First-principles data

compound & space group & system & functional & remark & result \\
\hline
Bi$_{2}$LaO$_{4}$Cl & No. 123 & - & PET-OMat-S (machine-learned potential) & without LO-TO splitting & ω$_{max}$(Γ) 519 cm-1 \\
Sn2GeSiO8 & C2/m & - & AM05 & - & orientationally averaged effective hole mass (harmonic average) 1.357 m_0 \\
VTa3CN3 & P3m1 & - & PBEsol & - & lowest q = 0 optical phonon frequency ν$_{opt}$ (minus sign if imaginary) 99.08 cm-1; ρ$_{ph}$(300 K) in the ab plane 18.75 μΩ cm; c-axis electron-phonon resistivity at 300 K 154.1 μΩ cm; EPC constant λ 0.270; electronic mean free path at T = 300 K 6.095 nm \\
Ag$_{2}$MgGeS$_{4}$ & No. 82 & - & r2SCAN & - & volume per atom 22 Å3/atom \\
Mg4Hg2Se4TeS & Cm & - & PBEsol & without LO-TO splitting & ω$_{max}$(Γ) 334 cm-1 \\
Ru$_{3}$WTa$_{4}$ & No. 123 & - & r2SCAN & - & volume per atom 16 Å3/atom \\
NiMg$_{2}$Si & No. 194 & - & r2SCAN & - & volume per atom 16 Å3/atom \\
PtTiZrSe$_{6}$ & No. 156 & - & rVV10 & - & lowest q = 0 optical phonon frequency ν$_{opt}$ (minus sign if imaginary) 23.35 cm-1 \\
ordered Rb$_{2}$S$_{0.5}$Se$_{0.5}$ & No. 123 & +1% (001) biaxial strain, out-of-plane dimension fixed & r2SCAN & - & calculated band-gap energy 2.2 eV \\
CoMgSb & No. 216 & - & PBEsol & without LO-TO splitting & ω$_{max}$(Γ) 267 cm-1 \\
InZnAuHf & No. 216 & - & PET-OMAD-S (machine-learned potential) & - & elastic stiffness c11 110.3 GPa; elastic stiffness c12 122.5 GPa; elastic stiffness c44 39.59 GPa \\
Cs2BaMg2S4 & C2/m & - & r2SCAN+D3(BJ)-ATM & - & lowest q = 0 optical phonon frequency ν$_{opt}$ (minus sign if imaginary) 39.91 cm-1; average high-frequency dielectric constant 3.668; directionally averaged long-wavelength refractive index 1.915 \\